Calculated properties

Crystal, Case, Functional, Remark, "log10(k_rev/s⁻¹) at 300 °C, per site at unit coverages"
SiH4* → SiH3* + H* on Mo(110) precovered with 10.7 O/nm², 1.12 nm² cell, harmonic transition-state theory on r2SCAN+rVV10//rev-vdW-DF2, "the same calculation in rev-vdW-DF2 missed its lab check on clean surfaces' barriers; the layer rearranges into a lower form than its reference; the layer rearranges into a higher form than its reference, and a lower one may exist; an adsorbed state may be short-lived; the layer has a lower arrangement that the search missed", -2.3